First-principles data

compound, case, functional, remark, Ta 4f7/2 binding energy shift relative to the substrate peak [eV]
"distorted, bare (100) slab of cubic TaN", "surface Ta atom (bonded to 5 N, and to C of the adsorbate; 0.5 Å below the adsorbate-free surface's top heavy atom) beside intact adsorbed acetone, coverage 0.65 per nm²", RPBE ΔSCF on r2SCAN+rVV10 geometries, "its lab check passed, but had no case like this; the thin slab distorts; the surface is metastable, as it has a lower form; the slab is probably too thin, so it may be 0.4 eV off", -0.50